Ga7As4Sb3 (R3m) / DFT-PBEsol / bulk modulus K: 60 GPa
RbInSe (Cmcm) / DFT-PBEsol / bulk modulus K: 24 GPa
Sc2C3N6 (C2/m) / PET-MAD-S 1.6 (machine-learned potential) / bulk modulus K: 117 GPa
Na3SH (Pm-3m) / DFT-PBEsol / bulk modulus K: 31 GPa
W2Ru3Ag3 (Amm2) / DFT-PBEsol / bulk modulus K: 208 GPa
RhAuCu4 (F-43m) / DFT-PBEsol / bulk modulus K: 186 GPa
BaSrPtO3 (C2/m) / DFT-PBEsol / bulk modulus K: 107 GPa
YIn4N5 (I-4m2) / PET-MAD-S 1.6 (machine-learned potential) / bulk modulus K: 130 GPa
ScPdCuSn (F-43m) / DFT-PBEsol / bulk modulus K: 128 GPa
W2RhC (P63/mmc) / MACE-MPA-0 (machine-learned potential) / bulk modulus K: 244 GPa
InCuSnS3 (P2_1/m) / SevenNet-l3i5 (machine-learned potential) / bulk modulus K: 34 GPa
NbV2Pd3 (P4/mmm) / MACE-MPA-0 (machine-learned potential) / bulk modulus K: 187 GPa
magnesium phosphide (Mg3P2) (P-3m1) / PET-OMAD-S (machine-learned potential) / bulk modulus K: 62 GPa
Nb2NiAl3 (P6_3/mmc) / PET-OMat-S (machine-learned potential) / bulk modulus K: 152 GPa
ordered Cd0.6Hg0.4Te (Imm2) / Stillinger-Weber (force field) / bulk modulus K: 42 GPa
AuAgSn4 (P2/m) / PET-OMAD-S (machine-learned potential) / bulk modulus K: 62 GPa
CsNaHgS2 (I-4m2) / PET-OMat-S (machine-learned potential) / bulk modulus K: 20 GPa
silicon (Si) (Ia-3), pressurized to 4 GPa / DFT-PBEsol / bulk modulus K: 108 GPa [experimental value: Si (Si-III (bc8), Ia-3): bulk modulus = 117 GPa (pressure derivative fixed at 5, compression)]
Cs3Bi3Te2SSe3 (Cm) / HISS / bulk modulus K: 27 GPa
Sc2RuCo (P4/mmm) / DFT-PBEsol / bulk modulus K: 143 GPa
ordered Sr0.5Ca0.5ZnCl4 (I-4) / PET-MAD-S 1.6 (machine-learned potential) / bulk modulus K: 40 GPa
In2BiTe (R-3m) / hybrid DFT (HSE06) / bulk modulus K: 48 GPa
Mn3SnGe2 (P6/mmm) / SevenNet-l3i5 (machine-learned potential) / bulk modulus K: 81 GPa
HfNbMn2 (P4/mmm) / PET-OMat-S (machine-learned potential) / bulk modulus K: 170 GPa